Calculated properties

crystal & symmetry & system & method & result \\
\hline
Mn1 Zn1 & P4/mmm & at the lattice parameters of MnAl & r²SCAN+SOC & net spin moment 1.8 μB/atom \\
RuRh2In3 & I4/mmm & +0.75% biaxial strain in the (001) plane & WC & DOS within ~0.4 eV of E$_{F}$ 0.355 states/eV per atom \\